Calculated properties

Compound; Symmetry; System; Method; Remark; Result
wurtzite AlN; P63mc; Y on Al's site next to a vacancy of Al, net spin 2 μB at charge +1 and 3 μB at charge 0, in a metastable form at charge 0; r2SCAN; "the same atoms are lower as another defect; a lower electronic state was found; this method missed its lab check"; "(+/0) charge transition level above the VBM 2.72 eV; (+/0) charge transition level below the CBM 2.19 eV"
cubic Sc₂O₃; Ia-3; As_Sc, Wyckoff 8a site, 6-fold coordinated by O, mean neighbour distance 2.12 Å; r²SCAN with HSE06 band edges; the host's gap may be too narrow; "(2+/0) charge transition level above the VBM 2.93 eV; (2+/0) charge transition level below the CBM 2.77 eV"
monoclinic ZrO2; P21/c; Rh on Zr's site; r²SCAN with HSE06 band edges; "less sure for a partly filled d or f shell; a charge may not be stable; the carriers may be the host's own; the host's gap may be too narrow"; "(4+/2+) charge transition level above the VBM 0.28 eV; (4+/2+) charge transition level below the CBM 4.93 eV"
zinc-blende GeSi; F-43m; Mn on Si's site; HSE06; "less sure for a partly filled d or f shell; a charge may not be stable; this method missed its lab check"; "(-/2-) charge transition level above the VBM 0.83 eV; (-/2-) charge transition level below the CBM 0.26 eV"
3C-SiC; -; Ag_Si; DD-RSH-CAM; less sure for a partly filled d or f shell; "(+/0) charge transition level above the VBM 0.54 eV; (+/0) charge transition level below the CBM 1.91 eV; (0/-) charge transition level above the VBM 1.78 eV; (0/-) charge transition level below the CBM 0.66 eV"
3R-MoS₂; -; In_Mo; r²SCAN+rVV10 with HSE06 band edges; this method missed its lab check; "(0/-) charge transition level above the VBM 0.48 eV; (0/-) charge transition level below the CBM 0.95 eV; (-/2-) charge transition level above the VBM 0.94 eV; (-/2-) charge transition level below the CBM 0.49 eV"
α-quartz SiO₂; P3₂21; Bi_Si, energetically preferred configuration in each charge state; r2SCAN; not checked against measurements; "(+/0) charge transition level above the VBM 1.23 eV; dε(+1/0)/dP, referenced to the VBM 89 meV/GPa; d(EC − ET)/dp, +1/0 level 4 meV/GPa"
cubic Y₂O₃; -; V_O, energetically preferred configuration in each charge state; HSE06; not checked against measurements; "(+/0) charge transition level above the VBM 4.19 eV; dε(+1/0)/dP, referenced to the VBM 3 meV/GPa; d(EC − ET)/dp, +1/0 level 26 meV/GPa"
2H-WSe₂; P6₃/mmc; Ge_W; G0W0@r²SCAN + r²SCAN+rVV10 relaxation energies; "a lower state may be missing; a doubtful quasiparticle; not converged with the cell's size; not checked against measurements"; (+/0) charge transition level above the VBM 0.13 eV
ordered Sc₀.₁₂₅Al₀.₈₇₅N; Cm; Clᵢ, alloy with an ordered atomic arrangement; r²SCAN with HSE06 band edges; "a lower state may be missing; not converged with the cell's size; the host's gap may be too narrow"; "(0/-) charge transition level above the VBM 3.06 eV; (0/-) charge transition level below the CBM 2.29 eV"
hexagonal GaN; -; Ag_Ga, spin-polarized, total moment 2 μB at charge state 0 and 1 μB at charge state -1; DD-r²SCAN; -; "(0/-) charge transition level above the VBM 1.47 eV; (0/-) charge transition level below the CBM 2.22 eV"
diamond (C); -; Hg_C, energetically preferred configuration in each charge state; r2SCAN; the spin is unsure; "(+/0) charge transition level above the VBM 1.31 eV; dε(+1/0)/dP, referenced to the VBM 2 meV/GPa; d(EC − ET)/dp, +1/0 level 3 meV/GPa"